Calculated properties

rev-vdW-DF2 run on cleavage of CH₂CH* into CH₂* and CH* on δ-Ni₂Si(100) terminated by Ni (axis convention b < a < c) (remark: not checked against measurements) finished: reaction energy (each species adsorbed separately) = 0.80 eV
r²SCAN ΔSCF run on amorphous SiO2 between Mo(110) electrodes with 1.8 more O per nm², Mo atom (bonded to 1 O at 2.31 Å, 10 Mo at 2.56 to 3.30 Å and 1 Si at 2.80 Å; 3.9 Å from the defect's centre; 0.3 Å outside the electrode's outer plane) at Cl on O's site (2.0 Å into the amorphous SiO2 from the electrode's outer plane) in a stack (remark: atoms' shifts narrowly missed their lab check; one small model of the interface; the stack has a lower, rebuilt form; includes a wider rearrangement of the stack; atoms move off their sites) finished: core-level Mo 3d binding-energy shift (relative to the same atom without the defect) = 0.12 eV
r²SCAN+rVV10 run on coherent epitaxial Mo film on W(110), 2-ML overlayer finished: work function = 4.67 eV, shortest distance from the first layer to substrate W = 2.74 Å, Bader charge per atom of the first layer = 0.11 e, magnitude of the top layer's Hirshfeld spin moment per atom = 0.00 μB, top layer's d-band centre relative to the Fermi level = -0.19 eV
r²SCAN with semicore states run on low-density amorphous structure of InGaZnO₄ at 4.75 grams per cubic centimetre, 24 In atoms, defect-free quenched configuration #4 (remark: such values missed their lab check, which had only other elements; a learned potential made the glass) finished: mean size of the quadrupole coupling C_Q of ¹¹⁵In (over all) = 255 MHz, mean size of the quadrupole coupling C_Q of ¹¹⁵In (over the 4 bonded to 4 O) = 287 MHz, mean size of the quadrupole coupling C_Q of ¹¹⁵In (over the 19 bonded to 5 O) = 253 MHz
ωB97X-D3(BJ) run on gaseous Rh(N2)⁺, triplet, cation of: (dinitrogen)rhodium finished: Rh-N distance (center to ligand) = 2.122 Å
LAK ΔSCF on r²SCAN geometries run on orthorhombic Hf₀.₅Zr₀.₅O₂ capacitor with W(001) electrodes and 6.0 excess oxygen atoms per nm², W atom (bonded to 1 O at 1.85 Å and 7 W at 2.66 to 3.20 Å; in the electrode's outer plane that the polarization points away from) in a stack (remark: atoms' shifts narrowly missed their lab check; one small model of the interface; the stack has a lower, rebuilt form) finished: core-level W 4f7/2 binding energy (from the Fermi level, calibrated to one measured line) = 31.39 eV, core-level W 4f binding-energy shift (relative to the mean line inside the electrode) = 0.36 eV
r²SCAN+rVV10 run on isolated Au adatom on the clean p(2×2) buckled-dimer Si(100) surface, unreacted on the surface (remark: this method missed its lab check; may include a change of the surface itself) finished: binding energy against the free atom (positive if bound) = 3.75 eV
RPBE//rev-vdW-DF2 run on reaction Al(CH3CH(CH3)O)(CH3)* → Al(CH3CH(CH3)O)* + CH3* on Al-terminated γ-TiAl(110) (remark: this method puts whole depositions too far uphill) finished: reaction energy (each species adsorbed separately) = 0.67 eV
optB88-vdW//rev-vdW-DF2 run on SiBr* dissociation to Br* + Si* over Si-terminated NbSi₂(101̄2) (remark: the same calculation in rev-vdW-DF2 missed its lab check; no saddle, as the path falls straight to the products) finished: energy of the proposed path's top above the adsorbed reactant = 0.55 eV
r²SCAN+rVV10 run on adsorbed Ir cluster of 3 atoms on alpha-cristobalite SiO₂ (101) having 4.9 Si-H sites per nm², lowest-energy structure found, surface reactions included (remark: this method missed its lab check; may include a change of the surface itself; it reacts with the surface, and a lower structure may well be missing) finished: binding energy per atom against isolated adatoms (positive if bound) = 1.50 eV
detailed balance with unit sticking on optB88-vdW//rev-vdW-DF2 run on CH3C(CH3)NH adsorbed on Si-terminated TaSi2(10-12) (remark: the same calculation in rev-vdW-DF2 missed its lab check on binding energies) finished: log10 of the desorption rate constant in s⁻¹ (200 °C) = 0.6, log10 of the desorption rate constant in s⁻¹ (300 °C) = 3.8, log10 of the desorption rate constant in s⁻¹ (400 °C) = 6.0
r²SCAN ΔSCF run on amorphous mixed oxide of indium, gallium and zinc in the atomic proportions 3:1:2, Zn atom (neighbours O at 1.98, 2.00, 2.09 and 2.33 Å; H at 1.67 Å; nearest metal Ga at 2.99 Å; 1.67 Å from the defect) at an O vacancy holding one H (charge -1; as H on metal; the missing O was bonded to 2 In, 1 Ga and 1 Zn; nearest metals Ga at 1.9 Å, Zn at 1.9 Å, In at 2.1 Å, In at 2.3 Å and In at 3.7 Å) (remark: not checked against measurements; a learned potential made the glass; metals trap two of the electrons, and in HSE06 such forms are almost never as stable as charge +1; without the cell's charged background, about 0.2 eV higher per unit of positive charge) finished: core-level Zn 2p binding-energy shift (relative to its element's mean in the defect-free film) = 0.23 eV
RPBE run on chlorine at the coincidence-lattice interface between Ru(0001) and the Si-terminated (111) face of cubic 3C-SiC, Γ = 1/0.76 atoms/nm², 4:3 interface supercell, twisted by 30°, SiC lattice strained 1.4% and 1.4% (remark: not checked against measurements; an idealized interface, with no sites tried inside the SiC) finished: segregation energy from a substitutional site in bulk Ru (negative if bound) (most stable site) = -1.83 eV
r²SCAN+rVV10 run on H-covered diamond(100) at 23.7 H atoms/nm², starting from the clean (2×1) symmetric-dimer surface, removal of one surface atom as CH2(g), 1.01 nm² supercell (remark: not checked against measurements; a rebuilt layer, which a real surface needn't reach; an upper bound; r2SCAN+rVV10's magnetism here may be an artefact) finished: removal energy (at the easiest site found, with any ligands taken from the surface) = 4.29 eV
DFT (r2SCAN) run on NiSi (Pnma), unsupported nanowire of diameter 0.77 nm with its axis along [100], made, wire stoichiometry Ni₁₀Si₁₀, 20 atoms in the 1D unit cell (remark: partly reconstructed from the ideal cut) finished: density of states at the Fermi level = 0.482 states/(eV atom)
r²SCAN ΔSCF on r²SCAN+rVV10 geometries run on NiAl(110) (clean surface), surface Ni atom (bonded to 6 Al and 4 Ni, and to Ti of the adsorbate; 0.1 Å below the adsorbate-free surface's top heavy atom) beside intact adsorbed TiBr4, surface coverage 1.08 nm⁻² (remark: its lab check passed, but had no case like this) finished: core-level Ni 2p3/2 binding energy (from the Fermi level, calibrated to one measured line) = 853.46 eV, core-level Ni 2p3/2 binding-energy shift (relative to the substrate's own line) = 0.59 eV, initial-state part of the Ni 2p3/2 shift (relative to the substrate's own line) = 0.68 eV, final-state (screening) part of the Ni 2p3/2 shift (relative to the substrate's own line) = -0.09 eV
HSE06 on r²SCAN geometries run on an extra Li atom in amorphous Si3N4, charge +1, mean over cells (remark: not checked against measurements; a learned potential made the glass; the guest binds to a flaw of the glass in some cells) finished: barrier to migrate 10 Å from its lowest site = 2.15 eV
LAK on r²SCAN geometries run on amorphous mixed oxide of indium, gallium and zinc in the atomic proportions 4:2:3, O atom (bonded to 3 In; 4.00 Å from the defect) at interstitial H (charge -1; as a hydroxyl; nearest metals Zn at 2.5 Å, Zn at 2.5 Å, In at 2.6 Å, In at 2.9 Å and In at 3.0 Å) (remark: such values missed their lab check; a learned potential made the glass; it may ionize in a larger cell; metals trap two of the electrons, and in HSE06 such forms are almost never as stable as charge +1) finished: quadrupole coupling C_Q of ¹⁷O = 4.81 MHz
r²SCAN+rVV10//rev-vdW-DF2 run on CH₃C(N)NC(CH)O adsorbed on the Cu (111) facet (remark: the same calculation in rev-vdW-DF2 missed its lab check) finished: formation energy (against CH4(g), H2O(g), NH3(g) and H2(g)) = 7.33 eV
LAK ΔSCF on r²SCAN geometries run on amorphous mixed oxide of indium, gallium and zinc in the atomic proportions 4:1:1, In atom (with a share of the trapped electrons; neighbours O at 2.09, 2.18, 2.25 and 2.35 Å; nearest metal In at 2.94 Å; 1.82 Å from the defect) at an O vacancy (charge 0; the missing O was bonded to 2 In and 1 Ga; nearest metals In at 1.6 Å, In at 1.8 Å, Ga at 2.8 Å, In at 3.2 Å and In at 3.9 Å) (remark: not checked against measurements; a learned potential made the glass; includes a lasting rearrangement of the glass) finished: core-level In 3d binding-energy shift (relative to its element's mean in the defect-free film) = -0.64 eV
r²SCAN+rVV10 + harmonic transition-state theory on rescaled rev-vdW-DF2 geometries and vibrations run on inward diffusion of H at the Si-terminated PtSi(011) surface, axes b < a < c, 1.3 H atoms/nm², from its most stable site on the surface to that up to 2.37 Å deep, no tunneling (remark: not checked against measurements; run without spin, though it may be magnetic) finished: log10 of the rate constant in s⁻¹ (200 °C) = -9.4, log10 of the rate constant in s⁻¹ (300 °C) = -5.4, log10 of the rate constant in s⁻¹ (400 °C) = -2.6
r²SCAN+rVV10 run on O-for-Se substitution in suspended single-layer penta-PdSe₂ (remark: not checked against measurements) finished: formation energy when neutral (from O2 gas and solid Se) = 0.02 eV
ωB97M-V/SMD//B3LYP-D4 run on aqueous Si(NH₂)₃-CH₂SiH₃ + HF reaction (Si–C cleavage, SiCN cluster model), associative pathway, 3 additional explicit waters, etchant concentration 1 mol/L (remark: this method missed its lab check) finished: electronic energy of the product complex relative to the separated reactants = -202.3 kJ/mol
DFT-PBEsol run on HfAl (Cmcm), Al randomly substituted for Hf, 6.2 defects per 100 lattice sites, i.e. 12% of the Hf sublattice finished: typical distance from Hf to the nearest Hf = 3.12 Å, typical distance from Hf to the nearest Al = 2.83 Å, typical distance from Al to the nearest Al = 2.62 Å